First-principles data

Q: What does r2SCAN meta-GGA give for the 13 O atoms (those within 4 Å of the defect) at an O vacancy (charge +2; the missing O was bonded to 1 In, 2 Ga and 1 Zn; nearest metals Ga at 2.2 Å, Ga at 2.2 Å, In at 2.3 Å, Zn at 2.7 Å and In at 3.3 Å) in InGaZnO<sub>4</sub> with an amorphous structure (remark: not checked against measurements; a learned potential made the glass; without the cell's charged background, about 0.2 eV higher per unit of positive charge)?
A: The average O 1s XPS binding-energy shift (initial-state approximation, referenced to the same atoms without the defect) is 0.25 eV.